Compound & Symmetry & Functional & Remark & Electron effective mass [mₑ] \\
\hline
CuZnGaS$_{3}$ & Cm & DFT-PBEsol & - & 0.13 \\
MoTe$_{2}$ (molybdenum ditelluride) & P-6m2 & HISS+SOC & doubtful & 0.59 \\